individual Nb atom on a free-standing 1H-MoTe2 membrane with a single-atom Mo vacancy, at its landing site; r2SCAN+rVV10; Nb Bader charge: 0.93 e; Nb magnetic moment (Hirshfeld): 2.08 Bohr magnetons; total spin moment of the cell: 3 Bohr magnetons; distance of closest approach between Nb and Te atoms: 2.62 Å
monoclinic ZrO2 (P21/c), Ge on Zr's site next to Nb on Zr's site, charge +1, atom: Nb with 7 O at 1.92 to 2.32 Å, part of the defect; DFT-r2SCAN; ground-state Bader charge of Nb: 2.83 e
monoclinic HfO2, (Nb_{Hf} + Sn_{Hf}) complex, charge +1, atom: Nb with 7 O at 1.93 to 2.27 Å, part of the defect; DFT-r2SCAN; ground-state Bader charge of Nb: 2.83 e
Ni3Si (Pm-3m), added Nb atom, having taken the site of one Ni, which it pushed off; DFT-r2SCAN; net Bader charge of niobium: 1.30 e; Nb site moment, m(Nb): 0 Bohr magnetons; relaxation volume ΔV_rel: 27.8 Å^3; shortest niobium-nickel distance: 2.52 Å; shortest niobium-silicon distance: 2.66 Å